{"compound": "Ti4CN3", "space_group": "Pm-3m", "system": "at 10 GPa", "method": "GFN1-xTB (tight binding)", "lowest optical phonon at the zone centre (negative if imaginary) [cm⁻¹]": 219.4}